1. Cs₂ZnS₂O₆ in R3̄m, no. 166: MACE-MPA-0+D3(BJ) (machine-learned potential) shear modulus (Hill average) 17.01 GPa, Young's modulus (Hill average) 45.50 GPa, elastic constant C11 95.69 GPa, elastic constant C12 64.29 GPa, elastic constant C13 24.86 GPa, elastic constant C33 48.10 GPa